When the recoil ejection of HfF from the surface of fluorinated m-HfO2(-111) (18.3 F/nm²) (kick 25° from the outward normal at a random open azimuth to the group HfF as a whole, which has 3 Hf-O and 4 Hf-F bonds to the surface and whose Hf lies 1.78 Å below the highest atom, 1.31 nm² cell at 0 K, one trajectory after a recoil of 13.0 eV, the departing fragment being the kicked atoms with any ligands that hung on them, less any that have broken away) is calculated with r²SCAN molecular dynamics (remark: may be off, as the trajectory didn't conserve energy well), the rise of the departing fragment (at 183.6 fs) is 3.53 Å, the rise of the departing fragment (at 226.28 fs) is 4.02 Å, the rise of the departing fragment (at 308.32 fs) is 4.51 Å and the rise of the departing fragment (at 386.67 fs) is 5.01 Å. We ran r²SCAN molecular dynamics on the recoil ejection of InCl from the surface of non-crystalline InGaZnO4 with OH, rearranged, then with 3.4 chlorine per nm² replacing OH (outward normal recoil of the entire InCl group, E = 14.02 eV (4 In-O bonds to the substrate, In depth 1.89 Å from the topmost atom), 1.16 nm² lateral cell, 0 K, 1 trajectory, ejected fragment = kicked atoms + ligands carried along − any that split off) (remark: a learned potential made the glass) and found that its rise of the departing fragment (at 13.3 fs) is 0.55 Å, its rise of the departing fragment (at 25.3 fs) is 1.02 Å, its rise of the departing fragment (at 40.3 fs) is 1.55 Å, its rise of the departing fragment (at 55.3 fs) is 2.02 Å, its rise of the departing fragment (at 73.3 fs) is 2.51 Å and its rise of the departing fragment (at 95.8 fs) is 3.02 Å. We ran r²SCAN molecular dynamics on the recoil ejection of SiI from the surface of H-capped Si(111) (one H per first-layer Si) functionalized with 5.2 I per nm² by displacement of H (kick along the outward normal to the group SiI as a whole, which has 3 Si-Si bonds to the surface and whose Si lies 2.45 Å below the highest atom, 1.15 nm² cell at 0 K, one trajectory after a recoil of 29.17 eV, the departing fragment being the kicked atoms with any ligands that hung on them, less any that have broken away) and found that its rise of the departing fragment (at 8.77 fs) is 0.53 Å, its rise of the departing fragment (at 17.8 fs) is 1.05 Å, its rise of the departing fragment (at 26.93 fs) is 1.56 Å, its rise of the departing fragment (at 36.19 fs) is 2.06 Å, its rise of the departing fragment (at 45.59 fs) is 2.56 Å and its rise of the departing fragment (at 55.16 fs) is 3.05 Å.